Computed values

Compound & Symmetry & experiment & Theory & Result \\
\hline
Al2 Ba1 P2 & P2$_{1}$/m & - & r²SCAN with spin–orbit coupling & r2SCAN gap with the coupling 0.27 eV \\
Cl4 Sn1 & P2$_{1}$/c & - & r²SCAN+rVV10 & hole mass (at 11° from [101]) 3.6 m_e; hole mass (along b) 9.4 m_e; hole mass (at 10° from [10−1]) 14 m_e \\
Ba3InCl3F6 & P63/m & - & DFT (r2SCAN) & electron effective mass 0.84 electron masses \\
γ-brass Ag$_{5}$Zn$_{8}$ & - & formation enthalpy = -59.8 kJ/mol (γ-brass, 298 K) & DFT (r2SCAN) & formation energy 0.0 eV per atom \\